[HSE06] ordered Sc0.375Ga0.25Al0.375N (space group #156), neutral missing Ga atom (VGa) (site 1 of 2), 64-atom simulation cell: mean outward shift of the defect site's first shell of neighbours = 0.236 Å, largest shift of a host atom = 0.247 Å
[CHGNet 0.3.0 (machine-learned potential)] O8 Ti1 V1 W2 (space group #44) (remark: doubtful: it relaxed to a cell whose proportions differ from the given one's by over 8%): lowest optical phonon at the zone centre (negative if imaginary) = -50.24 cm⁻¹
[v2-sregTM] Hg3 Sr1 (space group #194), (0001) facet, 10.2 Å thick layer: work function = 3.63 eV
[r2SCAN] Al4 Cu1 Ni3 (space group #229), neutral Al on the Cu site (AlCu), 32-atom simulation cell: mean outward shift of the defect site's first shell of neighbours = 0.070 Å, largest shift of a host atom = 0.070 Å